Q: What does r2SCAN+rVV10 shifted to the HSE06 gap give for rhombohedral Cs1 Pt2 S3 [R-3m]?
A: The refractive index at 589 nm (across c) is 3.34 and the refractive index at 589 nm (along c) is 2.55.

Task: estimate the r2SCAN+U shifted to the HSE06 gap result for monoclinic B1 Bi1 Ni2 O10 P2 [P21/m].
Answer: refractive index at 589 nm (at 16° from c) 1.85, refractive index at 589 nm (along b) 1.86 and refractive index at 589 nm (at 34° from a) 1.87

Task: estimate the r2SCAN+rVV10 shifted to the HSE06 gap result for monoclinic Cs1 Se3 Sn1 Tl1 [C2/m].
Answer: refractive index at 589 nm (along b) 2.58, refractive index at 589 nm (along c) 2.73 and refractive index at 589 nm (perpendicular to the bc plane) 2.92

Q: What does r2SCAN+rVV10 shifted to the HSE06 gap give for monoclinic Br9 C2 Dy5 [P21/c]?
A: The refractive index at 589 nm (at 54° from c) is 2.23, the refractive index at 589 nm (along b) is 2.32 and the refractive index at 589 nm (at 23° from a) is 2.32.

Task: estimate the r2SCAN+rVV10 shifted to the HSE06 gap result for rhombohedral Br1 H2 Np1 [R-3m].
Answer: refractive index at 589 nm (across c) 2.57 and refractive index at 589 nm (along c) 2.36

Q: What does r2SCAN+rVV10 shifted to the HSE06 gap give for rhombohedral K1 Se2 Tm1 [R-3m]?
A: The refractive index at 589 nm (across c) is 2.44 and the refractive index at 589 nm (along c) is 2.29.

Q: What does r2SCAN shifted to the HSE06 gap give for monoclinic aluminum(III) oxide [C2/m]?
A: The refractive index at 589 nm (at 25° from a) is 1.60, the refractive index at 589 nm (along b) is 1.61 and the refractive index at 589 nm (at 10° from c) is 1.63.
Experimentally, Al2O3 (corundum, R-3c) has a refractive index of 1.763 (in the basal plane).

Task: estimate the r2SCAN shifted to the HSE06 gap result for orthorhombic calcium zinc oxysulfide [Pnma].
Answer: refractive index at 589 nm (along a) 2.07, refractive index at 589 nm (along b) 2.19 and refractive index at 589 nm (along c) 2.09

Task: estimate the r2SCAN+rVV10 shifted to the HSE06 gap result for triclinic C4H12O10Sr [P-1].
Answer: refractive index at 589 nm (at 35° from c) 1.49, refractive index at 589 nm (at 51° from a) 1.57 and refractive index at 589 nm (nearly perpendicular to the ac plane) 1.61

Task: estimate the r2SCAN shifted to the HSE06 gap result for Ba2Zn(BO3)2 [R-3m].
Answer: refractive index at 589 nm (across c) 1.87 and refractive index at 589 nm (along c) 1.78

Task: estimate the r2SCAN+rVV10 shifted to the HSE06 gap result for monoclinic Be1 Br3 Tl1 [C2/m].
Answer: refractive index at 589 nm (at 20° from a) 2.04, refractive index at 589 nm (at 23° from c) 2.07 and refractive index at 589 nm (along b) 2.07

Q: What does r2SCAN+rVV10 shifted to the HSE06 gap give for orthorhombic Cu2 I3 Rb1 [Cmcm]?
A: The refractive index at 589 nm (along a) is 2.15, the refractive index at 589 nm (along b) is 2.13 and the refractive index at 589 nm (along c) is 2.09.

Task: estimate the r2SCAN shifted to the HSE06 gap result for tetragonal Cs2 O4 Pu1 [I4/mmm].
Answer: refractive index at 589 nm (across c) 2.03 and refractive index at 589 nm (along c) 1.99

Task: estimate the r2SCAN+rVV10 shifted to the HSE06 gap result for monoclinic Bi2 K3 Np1 S6 [C2/m].
Answer: refractive index at 589 nm (perpendicular to the ab plane) 2.46, refractive index at 589 nm (at 38° from a) 2.70 and refractive index at 589 nm (at 38° from b) 2.71

Q: What does r2SCAN shifted to the HSE06 gap give for orthorhombic YScCmSbO7 [Imma]?
A: The refractive index at 589 nm (along a) is 2.02, the refractive index at 589 nm (along b) is 2.01 and the refractive index at 589 nm (along c) is 2.01.

Task: estimate the r2SCAN+rVV10 shifted to the HSE06 gap result for PuBrCl3 [Cmcm].
Answer: refractive index at 589 nm (along a) 1.97, refractive index at 589 nm (along b) 2.67 and refractive index at 589 nm (along c) 2.13

Task: estimate the r2SCAN+U shifted to the HSE06 gap result for triclinic Fe4 Mg1 O16 P4 [P-1].
Answer: refractive index at 589 nm (at 5° from b) 1.68, refractive index at 589 nm (perpendicular to the ab plane) 1.75 and refractive index at 589 nm (nearly perpendicular to the bc plane) 1.77

Task: estimate the r2SCAN+rVV10 shifted to the HSE06 gap result for monoclinic C13H14N2O4S2 [P21].
Answer: refractive index at 589 nm (along b) 1.75, refractive index at 589 nm (at 21° from c) 1.80 and refractive index at 589 nm (at 20° from a) 1.86

Task: estimate the r2SCAN shifted to the HSE06 gap with spin–orbit coupling result for FrAuPo2 [P4/mbm].
Answer: refractive index at 589 nm (across c) 2.90 and refractive index at 589 nm (along c) 2.88

Q: What does r2SCAN shifted to the HSE06 gap give for LiBaNb2O6F [I-4m2]?
A: The refractive index at 589 nm (across c) is 2.03 and the refractive index at 589 nm (along c) is 1.99.

Task: estimate the r2SCAN+rVV10 shifted to the HSE06 gap result for triclinic C40H28N2NiO6 [P-1].
Answer: refractive index at 589 nm (at 34° from a) 1.70, refractive index at 589 nm (at 33° from c) 2.09 and refractive index at 589 nm (at 18° from b) 2.75

Task: estimate the r2SCAN+rVV10 shifted to the HSE06 gap result for tetragonal Ba4 P2 Pd1 [I-42d].
Answer: refractive index at 589 nm (across c) 4.22 and refractive index at 589 nm (along c) 3.60

Task: estimate the r2SCAN+rVV10 shifted to the HSE06 gap result for C12H12Br4O2 [C2/c].
Answer: refractive index at 589 nm (nearly perpendicular to the ab plane) 1.76, refractive index at 589 nm (along b) 1.78 and refractive index at 589 nm (at 8° from a) 1.92

Task: estimate the r2SCAN+U shifted to the HSE06 gap result for rhombohedral Cd1 Mn2 O6 Ti1 [R3].
Answer: refractive index at 589 nm (across c) 3.82 and refractive index at 589 nm (along c) 3.27

Q: What does r2SCAN shifted to the HSE06 gap give for monoclinic Ca1 O5 Si1 Zr1 [C2/c]?
A: The refractive index at 589 nm (nearly perpendicular to the bc plane) is 1.79, the refractive index at 589 nm (along b) is 1.82 and the refractive index at 589 nm (at 7° from c) is 1.86.

Task: estimate the r2SCAN+rVV10 shifted to the HSE06 gap result for monoclinic Ca2 Na3 Np1 Se6 [C2/m].
Answer: refractive index at 589 nm (at 33° from a) 2.67, refractive index at 589 nm (at 13° from c) 2.67 and refractive index at 589 nm (along b) 3.07

Q: What does r2SCAN+U shifted to the HSE06 gap give for triclinic Fr1 O18 P6 V1 Zn1 [P1]?
A: The refractive index at 589 nm (at 47° from a) is 1.56, the refractive index at 589 nm (at 31° from b) is 1.57 and the refractive index at 589 nm (at 43° from a) is 1.59.

Q: What does r2SCAN+U shifted to the HSE06 gap give for Mn3Sn3Te2O16 [Cm]?
A: The refractive index at 589 nm (at 28° from a) is 2.05, the refractive index at 589 nm (at 43° from c) is 2.11 and the refractive index at 589 nm (at 34° from b) is 2.26.

Q: What does r2SCAN+rVV10 shifted to the HSE06 gap give for Nb2Te9 [P-1]?
A: The refractive index at 589 nm (at 21° from a) is 3.74, the refractive index at 589 nm (nearly perpendicular to the ac plane) is 3.63 and the refractive index at 589 nm (at 25° from c) is 3.77.

Task: estimate the r2SCAN+rVV10 shifted to the HSE06 gap result for triclinic Cl5 P4 S4 Ta1 [P-1].
Answer: refractive index at 589 nm (at 28° from b) 2.35, refractive index at 589 nm (nearly perpendicular to the bc plane) 2.39 and refractive index at 589 nm (at 16° from c) 2.40

Q: What does r2SCAN shifted to the HSE06 gap give for orthorhombic argentic fluoride [Cmce]?
A: The refractive index at 589 nm (along a) is 2.84, the refractive index at 589 nm (along b) is 1.73 and the refractive index at 589 nm (along c) is 2.68.

Task: estimate the r2SCAN shifted to the HSE06 gap result for La4NS3Cl3 [P63mc].
Answer: refractive index at 589 nm (across c) 2.34 and refractive index at 589 nm (along c) 2.38